{"compound": "reaction Rh(Me-amd)(CO)2* → Rh(CO)2* + Me-amd* on Rh(111) precovered with 11.4 Al per nm²", "system": "1.57 nm² cell, Me-amd: N,N'-dimethylacetamidinate", "method": "rev-vdW-DF2", "remark": "this method missed its lab check on clean surfaces' barriers; the surface itself rearranges; the layer rearranges into a higher form than its reference, and a lower one may exist; an adsorbed state may be short-lived; it may split as it lands; the layer has a lower arrangement that the search missed; the search may have missed a lower arrangement of the layer; no saddle, as the path falls straight to the products; the top lies below the separated reactants or products", "forward barrier on the proposed reaction coordinate, measured from the adsorbed reactant [eV]": -0.08}